Within LAK on r2SCAN geometries, an O atom (bonded to 2 In and 1 Ga at 1.93 to 2.18 Å) in glassy InGaZnO4 (defect-free, melt-quenched sample 7) (remark: such values missed their lab check; a learned potential made the glass) is found to have an electric quadrupole coupling constant C_Q of the O-17 nucleus of 4.11 MHz.
Within HSE06-D3(BJ)//r2SCAN+rVV10, the reaction [C6H4N3]* + HfCp(NMe2)3 → NMe2* + [C6H4N3]Hf(C5H5)(NMe2)2 (HfCp(NMe2)3 = (cyclopentadienyl)tris(dimethylamido)hafnium) at a full inhibitor layer of benzotriazole (bound by benzotriazole + OH* → C6H4N3* + H2O; 2.1 per nm²) on amorphous SiO2 with 4.1×10¹⁴ OH/cm² (1.45 nm² periodic slab model) (remark: not checked against measurements; an unconfirmed saddle; one patch of a glass that a learned potential made; the slab has a lower form) is found to have an E_TS relative to the separated reactants of 0.15 eV and an E_a from the adsorbed state of 1.23 eV.